Calculations on Ba8ZnHg3O12 (space group P1) with MACE-MPA-0 (machine-learned potential) yield a ΔH_mix relative to Ba2ZnO3 (C2/c) and Ba2HgO3 (C2/c) of 5.590 meV per atom.